Calculations on LiNbTe3O12 in P2, No. 3 with r²SCAN yield a mh* (∥ b) of 2.2 m0, a hole mass 4° off [10−1] of 3.1 m0 and a hole mass 8° off [101] of 5.7 m0.